Simulation summary

crystal & space group & case & measured & functional & result \\
\hline
SrZrO$_{3}$ & Imma, No. 74 & -0.8% biaxial strain in the (001) plane & unstrained SrZrO3 (Pnma): density 5.45 g/cm³ & DFT-PBE & a 5.810 angstrom; b-axis lattice constant 8.158 angstrom; unit-cell edge length c 5.895 angstrom; crystallographic density D$_{x}$ 5.392 g cm⁻³; mean nearest-neighbour distance 2.182 angstrom; smallest first-neighbour distance of zirconium 2.096 angstrom \\
ScZrGa$_{2}$ & Pmmm, No. 47 & +1% biaxial strain in the (001) plane & - & DFT-PBEsol & a 3.074 angstrom; b-axis lattice constant 3.964 angstrom; unit-cell edge length c 5.986 angstrom; crystallographic density D$_{x}$ 6.274 g cm⁻³; mean nearest-neighbour distance 2.917 angstrom; smallest first-neighbour distance of scandium 2.913 angstrom \\
ordered BaZr$_{0.5}$Ti$_{0.5}$O$_{3}$ & P4/mmm, No. 123 & - & - & DFT (LDA) & a 4.064 angstrom; unit-cell edge length c 8.059 angstrom; crystallographic density D$_{x}$ 6.359 g cm⁻³; mean nearest-neighbour distance 2.152 angstrom; smallest first-neighbour distance of zirconium 2.032 angstrom; largest Zr–ligand distance in the first coordination shell 2.110 angstrom \\
Ag5CdSn2 & Pmm2 & +2% uniaxial strain along [100] & - & DFT-PBEsol & a 4.838 angstrom; b-axis lattice constant 6.020 angstrom; unit-cell edge length c 5.168 angstrom; crystallographic density D$_{x}$ 9.810 g cm⁻³; mean nearest-neighbour distance 2.924 angstrom; smallest first-neighbour distance of cadmium 2.901 angstrom \\